DFT (r2SCAN) gives NdLa₄O₃ [P6₃/mmc, No. 194] a bulk modulus B of 65 GPa.